DFT results

crystal	case	theory	remark	IAO-derived net atomic charge q(Si) in the ground state [e]
SiO2/Si(001) (biaxial strain: 1.5%, compressive)	Si atom (bonded to 3 Si at 2.30 to 2.33 Å; 0.0 Å from the defect's centre; 0.9 Å into the Si from the interface) at a Si dangling bond (backed by three Si, a centre of the Pb family) (charge 0; spin moment 1 μB; 0.9 Å into the Si from the interface) in a stack	hybrid DFT (HSE06)	one small model of the interface	-0.07